DFT results

cubic Zr6Co16Si7 [Fm-3m] by r2SCAN => magnetic moment per atom 0.00 μB/atom
orthorhombic Y2Co5B4 [Fmmm] by r2SCAN => magnetic moment per atom 0.04 μB/atom
Pb4Bi2Te7 [R-3m] by r2SCAN => magnetic moment per atom 0.00 μB/atom
orthorhombic Y3Pd2Ga9 [Immm] by r2SCAN => magnetic moment per atom 0.00 μB/atom